Computed values

intermetallic Th₂Al in No. 140 was studied in r²SCAN, where its average volume per atom equals 28 Å³/atom. The Br interstitial (Brᵢ) in pseudowollastonite-type strontium metasilicate was studied in the study of a defect (r2SCAN, against HSE06's band edges), where its ΔHf of the defect at EF = E_VBM + Eg/2 in its most favorable growth limit equals 2.01 eV and its interstitial formation energy at mid-gap (elemental reference) equals 0.93 eV.